## free-standing ZrO2 slab (parent phase: monoclinic P21/c, orientation: (-101), cation layers: 8), 5 H2O adsorbed on each surface per 35 Å² cell
r2SCAN+rVV10 results
remark: not checked against measurements
σ_surf along the 5.23 Å cell vector (tension-positive convention): -0.03 N/m
surface stress component perpendicular to the 5.23 Å axis (positive in tension): 1.83 N/m